Ag3GaSnO5 (#2) / r2SCAN+rVV10 / magnetic moment: 0.00 μB/atom